{"formula": "hydroxylated wurtzite ZnO(0001) surface with a bridging OH density of 5.6 nm⁻²", "case": "reaction O-H* + InMe3 → O-InMe2* + CH4 (first ligand exchange), surface supercell of 1.08 nm²", "xc": "r2SCAN+rVV10", "remark": "the polar slab has an unscreened field", "length of the new In-O bond in the product [Å]": 2.10}